DFT results

(21-30) 180° domain wall in wurtzite BeO, an IDB* broken by a kink at every 2.5 cells, which steps forward by shifting these kinks along / LDA on r2SCAN+rVV10 geometries (remark: not checked against measurements) / wall energy: 281.3 mJ/m² / barrier for the whole wall to move one step: 201.3 mJ/m²
gas-phase reaction Al(CH3CH(CH3)O)(CH3)2 + Si(CH3)(OSiH3)3 → Al(CH3)3 + Si(OSiH3)3(OCH(CH3)2), second reactant: a molecular model of a methyl; surface modeled: a low-k organosilicate / ωB97M-V//ωB97X-D3(BJ) (remark: not checked against measurements) / reaction enthalpy at 298 K: 32.3 kJ/mol / Gibbs energy of reaction at 100 °C and 1 bar: 35.5 kJ/mol / Gibbs energy of reaction at 200 °C and 1 bar: 37.1 kJ/mol / Gibbs energy of reaction at 300 °C and 1 bar: 38.8 kJ/mol / Gibbs energy of reaction at 400 °C and 1 bar: 40.5 kJ/mol
the gas-phase dissociative ionization e⁻ + SiH3(NiPr2) → SiH2(NiPr2)⁺ + H + 2 e⁻ / CCSD(T)//ωB97X-D3(BJ) (remark: not checked against measurements) / thermochemical threshold energy at 0 K: 9.74 eV
gaseous SnMe3(NHtBu), name: (tert-butylamido)trimethyltin / PBE0-D3(BJ)//ωB97X-D3(BJ) (remark: not checked against measurements) / vertical ionization energy: 7.68 eV / adiabatic ionization energy: 7.14 eV
Σ51 (772)[1-10] symmetric tilt grain boundary in bcc Mo / PBEsol (remark: not checked against measurements) / work of separation: 4.68 J/m²
aminated m-HfO2(001) surface with 3.8 bridging NH2 and 3.8 bridging OH groups per nm², following uptake of 1.9 HCl molecules per nm², removal of one surface atom as H2O(g), surface unit cell of 1.05 nm² / RPBE//r2SCAN+rVV10 (remark: not checked against measurements; a rebuilt layer, which a real surface needn't reach; an upper bound; the starting surface has a lower form) / removal energy (at the easiest site found, with any ligands taken from the surface): 1.27 eV
wurtzite AlN doped with 25% La on the cation sites, with the dopants aligned in continuous columns along the c axis, no applied stress or strain, modeled with an Al36La12N48 cell / PBEsol / static permittivity perpendicular to c (at fixed strain): 14.45 / static permittivity along c (at fixed strain): 15.09
CCHCHCO* dissociation into CHCHC* and CO* on Ru(10-11) / r2SCAN+rVV10//rev-vdW-DF2 (remark: the same calculation in rev-vdW-DF2 missed its lab check) / activation barrier from the adsorbed reactant: 0.84 eV